{"formula": "ZrPtSe2Te2", "sg": "P3m1", "xc": "LDA", "average DOS within approximately ±0.2 eV of the Fermi level [states/eV per atom]": 0.240}
{"formula": "MoW3", "sg": "Pm-3n", "xc": "LDA", "remark": "doubtful", "average DOS within approximately ±0.2 eV of the Fermi level [states/eV per atom]": 0.448}
{"formula": "B4TiY", "sg": "P6/mmm", "xc": "r²SCAN", "average DOS within approximately ±0.2 eV of the Fermi level [states/eV per atom]": 0.246, "orientationally averaged unscreened plasma frequency [eV]": 5.390, "intraband plasma frequency ωp (E ∥ ab) [eV]": 5.683, "c-axis Drude plasma frequency [eV]": 4.750, "orientation-averaged ρλ product [10⁻¹⁶ Ω m²]": 11.56, "product of resistivity and electron mean free path in the ab plane [10⁻¹⁶ Ω m²]": 10.47}
{"formula": "MgPd5", "sg": "Cmmm", "case": "-1.2% equibiaxial strain in (001)", "xc": "rMS-RPBEl", "average DOS within approximately ±0.2 eV of the Fermi level [states/eV per atom]": 0.987, "strain energy [meV/atom]": 2.420, "average in-plane stress (tensile positive) [GPa]": -2.019}
{"formula": "Al5In", "sg": "Pmmm", "xc": "WC", "remark": "doubtful", "average DOS within approximately ±0.2 eV of the Fermi level [states/eV per atom]": 0.387}
{"formula": "AuSnSr", "sg": "P63/mmc", "xc": "OFR2", "average DOS within approximately ±0.2 eV of the Fermi level [states/eV per atom]": 0.810}
{"formula": "CHf2N3Nb2", "sg": "P4/mmm", "xc": "HSE06", "average DOS within approximately ±0.2 eV of the Fermi level [states/eV per atom]": 0.337}
{"formula": "fluorite-type NiSi2", "case": "-1% equibiaxial strain in (001)", "xc": "PBEsol", "average DOS within approximately ±0.2 eV of the Fermi level [states/eV per atom]": 0.296, "Fermi-surface average of vF [10⁵ m/s]": 6.495, "strain energy [meV/atom]": 0.930, "average in-plane stress (tensile positive) [GPa]": -1.473}
{"formula": "CuGe2La", "sg": "R-3m", "xc": "LDA", "average DOS within approximately ±0.2 eV of the Fermi level [states/eV per atom]": 0.273, "Fermi-surface average of vF [10⁵ m/s]": 4.654}
{"formula": "Fe2PdPt", "sg": "P4/mmm", "case": "(001) in-plane biaxial strain of +2.4%, no out-of-plane cell relaxation", "xc": "HSE06", "average DOS within approximately ±0.2 eV of the Fermi level [states/eV per atom]": 0.374, "spin polarization ratio near the Fermi energy [%]": -58.38, "maximum local spin moment [μ_B]": 3.560, "strain energy [meV/atom]": 10.95, "average in-plane stress (tensile positive) [GPa]": 5.526}
{"formula": "CHf2", "sg": "P42/mnm", "xc": "LDA", "average DOS within approximately ±0.2 eV of the Fermi level [states/eV per atom]": 0.609}
{"formula": "Al3PtRu2", "sg": "Cmmm", "case": "P = 4.5 GPa", "xc": "LDA+SOC", "average DOS within approximately ±0.2 eV of the Fermi level [states/eV per atom]": 0.274}
{"formula": "RhSn", "sg": "P63/mmc", "xc": "SG4", "average DOS within approximately ±0.2 eV of the Fermi level [states/eV per atom]": 0.375, "Fermi-surface average of vF [10⁵ m/s]": 7.775}
{"formula": "BCaPt3", "sg": "P4mm", "case": "in the unit cell of LaPt3B", "xc": "HSE06", "average DOS within approximately ±0.2 eV of the Fermi level [states/eV per atom]": 0.283}
{"formula": "AgRh", "sg": "Pm-3m", "xc": "HSE12", "average DOS within approximately ±0.2 eV of the Fermi level [states/eV per atom]": 0.511, "spin polarization ratio near the Fermi energy [%]": -72.39, "maximum local spin moment [μ_B]": 1.276}
{"formula": "TaMo2", "sg": "Cmcm", "xc": "HSE06", "average DOS within approximately ±0.2 eV of the Fermi level [states/eV per atom]": 0.436}